Calculated properties

[DFT-r2SCAN] RuAl bicrystal (CsCl structure type) with Al atoms replaced by Cu at its Σ9 (221)[1-10] symmetric tilt boundary, boundary loaded with 3.75 solute atoms per nm²: closest Cu-Ru approach = 2.55 Å, closest Cu-Al approach = 2.62 Å, Bader charge of the Cu solute = -0.04 e, solute-induced expansion normal to the boundary (relative to the clean boundary) = -0.05 Å
[DFT-r2SCAN] hcp Ru (10-11)[1-210] symmetrical tilt grain boundary containing Cu, substitutional at Ru site, 7.6 solute atoms/nm²: closest Cu-Ru approach = 2.48 Å, nearest-neighbor Cu-Cu distance (shortest) = 2.70 Å, Bader charge of the Cu solute = 0.04 e, solute-induced expansion normal to the boundary (relative to the clean boundary) = -0.17 Å